formula, system, functional, remark, lowest principal static dielectric constant, second-largest principal static dielectric constant, highest principal value of the static permittivity tensor
anatase TiO₂ supercell of 8 formula units with 1 Ti replaced by Er and 1 H added interstitially, "lowest-energy arrangement identified, zero stress, space group P1, ideal anatase setting with a ≤ b, monodomain, clamped (constant-strain) response at 0 K", LDA, "the same calculation in r2SCAN+rVV10 missed its lab check; functionals disagree over twofold along one direction; functionals disagree on whether it's polar; the cell is polar, so this may be a frozen ferroelectric's response", 23.0, 35.6, 46.6
perovskite compound CaTiO₃, "(001) film at +2% biaxial strain, space group Pmn21, pseudocubic axes a ≤ b, single domain at 0 K and fixed strain", r2SCAN+rVV10 with PBEsol's Born charges and ε∞, "this method missed its lab check; the cell is polar, so this may be a frozen ferroelectric's response; r2SCAN+rVV10 overestimates undoped CaTiO3's permittivity", 54.0, 78.9, 82.3